Computed values

SnZrWSe6 (P3m1), at 4 GPa
functional: WC
density of states within about 0.2 eV of the Fermi level: 0.247 states/eV per atom

NbTa$_3$Si$_4$ (Pmm2), lattice fixed to that of ZrTa$_3$Si$_4$
functional: DFT-PBEsol
density of states within about 0.2 eV of the Fermi level: 0.413 states/eV per atom

rutile IrO$_2$, ε = -3% along [110], all other strain components zero
functional: rev-vdW-DF2
density of states within about 0.2 eV of the Fermi level: 0.465 states/eV per atom

NbReS$_4$ (P$\bar{6}$m2), at 0.5 GPa
functional: DFT-PBE
density of states within about 0.2 eV of the Fermi level: 0.729 states/eV per atom

Ir$_2$Ni$_2$GeSi$_3$ (Pm)
functional: DFT-PBEsol
density of states within about 0.2 eV of the Fermi level: 0.277 states/eV per atom

AlSi2O6 (C222)
functional: SCAN
density of states within about 0.2 eV of the Fermi level: 0.683 states/eV per atom

WMoSi$_4$ (C2/m), ε$_{biax}$ = +2% in the (001) plane
functional: TPSS
density of states within about 0.2 eV of the Fermi level: 0.098 states/eV per atom

PtNiSi (F$\bar{4}$3m)
functional: rSCAN
density of states within about 0.2 eV of the Fermi level: 0.569 states/eV per atom
mean Fermi velocity: 7.168 10⁵ m/s

Na$_4$PtO$_4$ (I4/m)
functional: DFT-PBE
density of states within about 0.2 eV of the Fermi level: 1.057 states/eV per atom
shear modulus (Hill average): 23.31 GPa
Young's modulus (Hill average): 59.39 GPa
elastic constant C11: 70.02 GPa
elastic constant C12: 18.64 GPa
elastic constant C13: 30.87 GPa

WMoPtSi3 (Amm2)
functional: DFT-r2SCAN
density of states within about 0.2 eV of the Fermi level: 0.655 states/eV per atom

Ag$_3$Cu$_3$Sn$_2$ (Pm), ε$_{biax}$ = +1% in the (001) plane
functional: DFT-PBE
density of states within about 0.2 eV of the Fermi level: 0.262 states/eV per atom
energy relative to the unstrained cell: 0.513 meV/atom
mean in-plane stress, positive in tension: 0.561 GPa

Ni$_2$Ge (P6$_3$/mmc), at 6 GPa
functional: DFT-PBEsol
density of states within about 0.2 eV of the Fermi level: 0.581 states/eV per atom

HfTiB$_2$ (P2$_1$/m), ε$_{biax}$ = +1% in the (001) plane
functional: SCAN
density of states within about 0.2 eV of the Fermi level: 0.478 states/eV per atom

rock-salt TiN, +2.4% biaxial strain parallel to (111), zero out-of-plane strain
functional: DFT-PBEsol
density of states within about 0.2 eV of the Fermi level: 0.434 states/eV per atom
mean Fermi velocity: 6.861 10⁵ m/s
energy relative to the unstrained cell: 22.09 meV/atom
mean in-plane stress, positive in tension: 15.33 GPa

Sn$_2$GeSi$_2$ (Imm2), ε = +2.4% along [100], all other strain components zero
functional: DFT-r2SCAN
density of states within about 0.2 eV of the Fermi level: 0.036 states/eV per atom
energy relative to the unstrained cell: 5.511 meV/atom
uniaxial stress, positive in tension: 2.750 GPa

AuIn$_3$ (P6$_3$/mmc), lattice fixed to that of NiIn$_3$
functional: DFT (LDA)
remark: doubtful
density of states within about 0.2 eV of the Fermi level: 0.394 states/eV per atom